hydrogenated amorphous carbon (a-C:H) with 36% H (modelled as C96H54), one CH4 molecule, at one cell's lowest site, centred 2.25 Å from the nearest atom of the undisturbed glass, closest contact H to H 1.80 Å by rev-vdW-DF2 on r²SCAN+rVV10 geometries (remark: not checked against measurements; the glass is a bond-switching model) => solution energy (relative to the free gas, negative if bound) 0.12 eV
hydroxylated anatase TiO2(001), with 4.7 terminal OH per nm², reaction O-H* + (O)2TiCl2* → (O)3TiCl* + HCl (later ligand exchange; following O-H* + TiCl4 → O-TiCl3* + HCl and then O-H* + O-TiCl3* → (O)2TiCl2* + HCl; the grafted Ti is bonded to two O of the surface), 1.28 nm² cell by ωB97M-V//r²SCAN+rVV10 (remark: r2SCAN+rVV10 missed its lab check on barriers; may be largely strain) => activation energy 1.24 eV, reverse reaction barrier measured from an intermediate 0.51 eV
ZnO (P63mc) at a doping level of 1.2×10²¹ cm⁻³ (2.78% substitution of Zn by Sn), periodic array of neutral dopants, at the undoped r2SCAN lattice by r²SCAN (remark: not checked against measurements) => mean stress-free linear lattice strain 0.440 %, lattice strain Δc/c₀ at zero stress 0.741 %, lattice strain perpendicular to the c axis upon cell relaxation 0.290 %, relative change in lattice parameter per unit dopant concentration 3.75 Å³, calculated bandgap shift caused solely by the dopants' lattice strain -0.025 eV
CH3CH2C(O)CHCHC + O → CH3CHC(O)CHCHC + OH reaction with all species adsorbed on Rh(211) by r²SCAN+rVV10//rev-vdW-DF2 (remark: the same calculation in rev-vdW-DF2 missed its lab check; the slab's lower magnetic state isn't used) => E_act vs. separately adsorbed reactants 1.12 eV
a-SiO2 (4.1 OH/nm²), surface O atom (bonded to Si, and to Mo of the adsorbate; accepting 2 H bonds from O; 0.4 Å below the adsorbate-free surface's top heavy atom) beside reacted Mo(NMe2)4 (turned into C8H25MoN4 (with H from the slab, on O)), coverage 0.69 per nm² by r²SCAN ΔSCF on r²SCAN+rVV10 geometries (remark: its lab check passed, but had no case like this; one small patch, and a learned potential made the glass; the surface is metastable, as it has a lower form; other products may be lower) => O 1s XPS peak position on a binding-energy scale zeroed at the adsorbate-free surface's vacuum level and calibrated with one measured line 536.00 eV, O 1s BE shift from the substrate signal -2.21 eV, initial-state contribution to the O 1s core-level shift relative to the substrate peak -1.46 eV, final-state term of ΔEB(O 1s) relative to the substrate peak -0.75 eV
adsorbate-free CoSi2(111) cut to expose an intact Si-Co-Si sandwich layer, surface Si atom (bonded to 3 Co, and to N and Si of the adsorbate; 0.2 Å above the adsorbate-free surface's top heavy atom) beside reacted SiH3(NiPr2) (split into C6H16NSi (on Co and Si) and H (on Co and Si)), coverage 0.91 per nm² by r²SCAN+rVV10 (remark: other products may be lower) => shortest Si-Co bond distance 2.26 Å, longest Si–Co bond 2.33 Å, Si–N bond length to the adsorbate 2.17 Å, silicon–silicon bond length to the adsorbed species 2.59 Å
InGaZnO4 [P2/m], Ga on Zn's site next to N on O's site, Ga and Zn ordered in rows, charge +1, spin 1/2, on the O site with 2 Ga and 2 Zn at a mean 2.03 Å, about Cs symmetry, nucleus: O with 2 Ga at 1.89 to 2.17 Å and 2 Zn at 1.96 to 1.99 Å, 2.79 Å from the atom with the most spin, mean of 2 alike by r²SCAN on HSE06 geometries (remark: in a test radical the isotropic part was over 25% off the all-electron value) => isotropic hyperfine interaction with the oxygen-17 nucleus -10.3 MHz, anisotropic ¹⁷O hyperfine coupling constant b (A∥ = a + 2b) -6.08 MHz
cubic In4AsP3 [#215], Zn_{i} defect, an ordered alloy by HSE06 => minimum Zn–P interatomic distance in charge state +2 2.50 Å
anatase-type TiO2 containing 2 interstitial H and 2 Ti-site Y for every 8 formula units, lowest arrangement found, stress-free, space group P1, the ideal anatase cell's axes a ≤ b, single domain at 0 K and fixed strain by LDA (remark: the same calculation in r2SCAN+rVV10 missed its lab check; the anatase cell is partly reconstructed) => static relative permittivity εr (lowest principal value) 32.4, second-largest principal static dielectric constant 33.6, largest principal static dielectric constant 42.3
interstitial C at the coincidence interface of tetragonal MoSi2(110) with β-Si3N4(0001), one solute atom per 0.53 nm², matched at 3:1 surface cells, rotated by 29.9°, Si3N4 strained by 3.1% and 2.8% by r²SCAN (remark: this method missed its lab check; an idealized interface, with no sites tried inside the Si3N4; the fracture surfaces are metastable) => effect of solute on work of separation, per solute atom, Rice-Wang (positive = cohesion-enhancing, negative = embrittling), MoSi2-side fracture surface carrying the solute 0.95 eV, ΔW_sep (solute on the MoSi2 fracture surface) 0.29 J m⁻²
the gas-phase oxidative addition RhCl(CO) + SiH4 → RhH(SiH3)Cl(CO) by ωB97X-D3(BJ) => ΔS‡(298 K, 1 bar) from separated reactants on the triplet surface -114.3 J/(mol K), zero-point correction to the triplet barrier height measured from the separated reactants -2.6 kJ/mol
clean Cu(111), Cl atom (bonded to 3 Cu of the surface) of reacted SiHCl3 (split into Cl2HSi (on Cu) and Cl (on Cu)), coverage 1.14 per nm² by r²SCAN+rVV10 (remark: other products may be lower) => d_min(Cl_ads–Cu_surf) 2.34 Å, length of the longest bond from chlorine to surface copper 2.39 Å, z coordinate relative to the highest non-hydrogen atom of the slab without adsorbate 1.9 Å
gas-phase dissociation CuH(vtms) → CuH + SiMe3(vinyl), vtms: vinyltrimethylsilane by ωB97M-V//ωB97X-D3(BJ) (remark: not checked against measurements) => 0 K bond dissociation energy 1.18 eV
gas-phase ion-pair formation e⁻ + Ir(allyl)2 → Ir(allyl)⁺ + allyl⁻ + e⁻ by r²SCAN-D4//ωB97X-D3(BJ) (remark: not checked against measurements) => Eth (thermochemical, 0 K) 10.29 eV
zincblende SiGe, nearest-neighbor V_{Si}–B_{Ge} pair, an ordered alloy, in its lowest form at each charge by DD-r²SCAN (remark: the spin is unsure; not checked against measurements) => lowest principal value of the elastic dipole tensor for q = -1, EF = E_VBM (positive = expansive) -14.6 eV, middle of the three eigenvalues of the elastic dipole P, charge state q = -1, Fermi level pinned at the VBM, P > 0 for expansion -14.6 eV, largest principal value of the elastic dipole tensor in charge state -1 with the Fermi level at the VBM (positive for lattice expansion) -7.4 eV
clean W(110), reaction MoO2Cl2 → MoO2Cl* + Cl* at a full inhibitor layer of acetylacetone (enol) (bound by Hacac → C5H7O2* + ½ H2; 2.7 per nm²), 1.48 nm² cell by rev-vdW-DF2//r²SCAN+rVV10 (remark: not checked against measurements; the top may be a constrained point on the way into the layer) => apparent barrier (transition state vs. separated reactants) 0.36 eV
gas-phase ion-pair formation e⁻ + Sn(iPr) → Sn⁻ + iPr⁺ + e⁻ by B2GP-PLYP-D3(BJ)//ωB97X-D3(BJ) (remark: not checked against measurements) => Eth (thermochemical, 0 K) 8.10 eV
orthorhombic hafnium oxide [#29], As_{Hf} defect by DD-RSH-CAM (remark: this method missed its lab check) => most positive stable charge 1 e, q_min (lowest stable charge state) -1 e
rhombohedral PZT 50/50 [#160], Sn_{Pb} defect, on the 3a site with 9 O neighbours at a mean 2.77 Å by G0W0 from r²SCAN + r²SCAN relaxation energies (remark: the host's gap is unsure; not converged with the cell's size; not checked against measurements) => (+2/0) defect level above the top of the valence band 1.38 eV
theta-alumina, nearest-neighbor V_{Al}–N_{O} pair, charge +3, at a 3-fold site of O, Cs symmetry, local vibrational mode: the 2nd highest of 2 by PBEsol at r²SCAN's lattice (remark: its lab check passed, but had no case like this) => vibrational frequency in the harmonic approximation 1046 cm⁻¹
monolayer h-BN, etch step F2(g) → F (near the surface, with no covalent bond to it) + F (on 1 B) (F2 breaking its F-F bond), 1.35 nm² cell by transition-state theory on r²SCAN+rVV10 (remark: not checked against measurements; a spin crossing wasn't calculated) => log₁₀[r(1 Torr, 25 °C)/s⁻¹] for reaction from the gas phase (r per free site) 4.5, log₁₀[r(1 Torr, 250 °C)/s⁻¹] for reaction from the gas phase (r per free site) 4.0, log₁₀[r(1 Torr, 600 °C)/s⁻¹] for reaction from the gas phase (r per free site) 3.9, log10(k/s⁻¹) for barrier crossing from the adsorbed state at 25 °C 9.6, log10(k/s⁻¹) for barrier crossing from the adsorbed state at 250 °C 10.9, log10(k/s⁻¹) for barrier crossing from the adsorbed state at 600 °C 11.7
the gas-phase reaction CH3NC(CH3)NCH2 → CH3NCCH2 + CH2NH by ωB97M(2)//PBE0-D3(BJ) (remark: not checked against measurements) => ΔH_rxn at 298 K 129.6 kJ/mol
H out-diffusion at the Mo(110) surface, 1.8 H atoms/nm², from its most stable site up to 2.15 Å deep to that on the surface by rev-vdW-DF2 => Ea (overall, without ZPE) 0.02 eV, ΔZPE‡ -0.04 eV, attempt frequency ν0 (T = 300 °C) 1.1e+13 s⁻¹
amorphous In-Ga-Zn-O (In:Ga:Zn = 3:1:1), In atom (neighbours O at 2.08, 2.20, 2.22, 2.25 and 2.46 Å; H at 1.79 Å; nearest metal Zn at 2.87 Å; 1.79 Å from the defect) at interstitial H (charge -1; as H on metal; nearest metals In at 1.8 Å, Zn at 1.9 Å, Ga at 2.7 Å, In at 2.9 Å and In at 3.3 Å) by LAK on r²SCAN geometries (remark: such values missed their lab check, which had only other elements; a learned potential made the glass; usually not the lowest form at this charge) => ¹¹⁵In quadrupolar coupling constant C_Q -340 MHz, ηQ 0.64